Simulation summary

Task: estimate the HSE06 result for AlInV2O8 (space group C2/m, monoclinic) (remark: doubtful).
Answer: mean electron mass 4.36 m_e

Q: What does mBEEF give for TiV4W (space group F-43m, cubic)?
A: The density of states within about 0.4 eV of the Fermi level is 1.357 states/eV per atom.

Task: estimate the SOGGA11 result for substitutional palladium on the cobalt site (site 3 of 3) in Ti2Co3Sn2 (space group R3m, rhombohedral) (1 in 12).
Answer: density of states within about 0.4 eV of the Fermi level 0.599 states/eV per atom, spin polarisation near the Fermi level 30.69 %, net spin moment of the cell 4.936 μB and largest spin moment on one atom 0.786 μB

Q: What does r2SCAN give for the (110) surface of CrTiZrN3 (space group I4mm) (8.7 Å film)?
A: The surface energy is 1.15 J/m2.

Q: What does v2-sregTM give for MgHfBi (space group I4/mmm)?
A: The density of states within about 0.4 eV of the Fermi level is 0.456 states/eV per atom.

Task: estimate the LDA result for Co4NiPtAl6 (space group C2/m, monoclinic).
Answer: density of states within about 0.4 eV of the Fermi level 0.570 states/eV per atom, spin polarisation near the Fermi level 5.51 % and largest spin moment on one atom 0.340 μB

Q: What does HISS give for Ba2PtCuZn6 (space group R-3m, rhombohedral)?
A: The density of states within about 0.4 eV of the Fermi level is 0.430 states/eV per atom.

Task: estimate the PBEsol result for substitutional gold on the arsenic site (6-fold site) in As2Se3 (space group C2/m, monoclinic) (1 in 12).
Answer: computed widest gap near the Fermi level 0.644 eV and computed gap between filled and empty levels 0.644 eV
Experiment gives undoped As2Se3 (amorphous) an optical gap of 1.73 eV (300 K, bulk glass).

Q: What does LDA give for the (110) surface plane of Nb2Rh3Zn (space group P4/mmm, tetragonal) (8.1 Å film)?
A: The density of states within about 0.2 eV of the Fermi level is 0.882 states/eV per atom.

Q: What does rSCAN give for Cs2SnCl4I2 (space group I4/mmm, tetragonal)?
A: The hole mass (harmonic mean over directions) is 1.321 m_e.

Q: What does MACE-MPA-0 (machine-learned potential) give for Ti2VNb2Cr2 (space group C2/m, monoclinic)?
A: The bulk modulus is 157 GPa.

Q: What does r2SCAN give for Au substituting for Hg in CsHg2InSe4 (space group I222) (1 in 8)?
A: The net spin moment of the cell is 1 μB and the largest spin moment on one atom is 0.213 μB.

Q: What does r2SCAN+rVV10 give for the (10-10) surface of SrIn5 (space group P6/mmm) (13.4 Å film)?
A: The density of states within about 0.2 eV of the Fermi level is 0.589 states/eV per atom.

Q: What does r2SCAN give for substitutional iron on the silicon site in Ba3SiO5 (space group I4/mcm, tetragonal) (1 in 4)?
A: The net spin moment of the cell is 4 μB and the largest spin moment on one atom is 3.021 μB.

Task: estimate the r2SCAN+rVV10 result for TiCr2MnO8 (space group Cm, monoclinic).
Answer: net moment 0.58 μB/atom

Q: What does WC give for Ba2SrTiAl2O9 (space group P-3m1) (remark: doubtful: the average over energy may be far from the value at the Fermi level itself, and can even change the other way)?
A: The density of states within about 0.4 eV of the Fermi level is 0.669 states/eV per atom.